We ran r²SCAN on ZrO2 (P42/nmc) (-2% uniaxial strain along [001]) and found that its lowest optical phonon at the zone centre (negative if imaginary) is 118.9 cm⁻¹, its mean lattice thermal conductivity at 300 K is 6.577 W/(m K), its lattice thermal conductivity across the c axis at 300 K is 7.266 W/(m K), its lattice thermal conductivity along the c axis at 300 K is 5.199 W/(m K) and its mean lattice thermal conductivity at 300 K with a single isotope of each element is 6.604 W/(m K). Experimentally, unstrained ZrO2 (P42/nmc) has a thermal conductivity of 2.3 W/(m K) (TZP ceramic). Experimentally, unstrained ZrO2 (tetragonal, P42/nmc) has a thermal conductivity of 3 W/(m K) (ceramic, yttria-stabilised (Y-TZP)) and a thermal conductivity of 2.5 W/(m K) (ceramic, 293 K, Y2O3-stabilised (Y-TZP)).

When In3Al4Sb7 (R3m) is calculated with PBEsol, the lowest optical phonon at the zone centre (negative if imaginary) is 22.95 cm⁻¹, the mean lattice thermal conductivity at 300 K is 11.00 W/(m K), the lattice thermal conductivity across the c axis at 300 K is 12.54 W/(m K), the lattice thermal conductivity along the c axis at 300 K is 7.912 W/(m K) and the mean lattice thermal conductivity at 300 K with a single isotope of each element is 11.09 W/(m K).

When FrGaO2 (I-42d) (-1.2% biaxial strain in the (001) plane) is calculated with r²SCAN, the lowest optical phonon at the zone centre (negative if imaginary) is 41.77 cm⁻¹, the mean electronic relative permittivity is 3.523, the long-wavelength refractive index (mean over directions) is 1.877 and the birefringence (extraordinary less ordinary index) is -0.006.

We ran r²SCAN on Ni6Ga4AlSn (I4/mmm) and found that its lowest optical phonon at the zone centre (negative if imaginary) is 61.09 cm⁻¹.